Within DFT (r2SCAN), an O atom (bonded to 3 In and 1 Zn; 3.24 Å from the defect) at an O vacancy (charge 0; the missing O was bonded to 1 In, 1 Ga and 2 Zn; nearest metals In at 1.7 Å, Zn at 1.9 Å, Zn at 2.1 Å, Ga at 2.6 Å and In at 3.3 Å) in non-crystalline InGaZnO₄ (remark: not checked against measurements; a learned potential made the glass; with the core hole its sign may differ) is found to have an initial-state O 1s binding energy relative to the average for oxygen in the defect-free film of 0.16 eV and an O 1s binding energy shift in the initial-state approximation, relative to the same atom without the defect of -0.02 eV.